Computed values

Formula & Space group & Theory & Remark & Energy of mixing from HfS3 and TiS3 in the P21/m structure [meV/atom] \\
\hline
TiHfS$_6$ & Pm & N12 & doubtful: it includes the strain energy of another functional's geometry & 10.18 \\